Computed values

formula & symmetry & method & result \\
\hline
orthorhombic NbSiO$_4$ & Pnma & r²SCAN & density 4.43 g/cc; signed distance to the hull of all other phases (positive above) 82 meV atom⁻¹; cohesive energy (E$_{coh}$) 6.57 eV/atom \\
monoclinic LiErW$_2$O$_8$ & P2/c & r²SCAN & density 7.74 g/cc; signed distance to the hull of all other phases (positive above) -21 meV atom⁻¹ \\
MgInI3 & Cmcm & r2SCAN+rVV10 & density 4.94 g/cc; signed distance to the hull of all other phases (positive above) 27 meV atom⁻¹; cohesive energy (E$_{coh}$) 2.66 eV/atom \\
N1 Sr3 Tl1 & #12 & r²SCAN & density 5.11 g/cc; signed distance to the hull of all other phases (positive above) 4 meV atom⁻¹; cohesive energy (E$_{coh}$) 3.07 eV/atom; DOS(E$_F$) 0.26 per eV per atom \\